Q: What does PBE0-D3(BJ) give for the gas-phase reaction Ge(CH2Ph)Cl3 → GeCl3 + CH2Ph?
A: The Ge-C distance to the leaving ligand in the reactant is 1.944 Å, the total Wiberg-Mayer bond order to the leaving ligand is 0.84, the relaxed force constant of the bond that breaks is 242 N/m, the Bader charge on the leaving ligand in the reactant is -0.22 e and the electronic dissociation energy to unrelaxed fragments is 322 kJ/mol.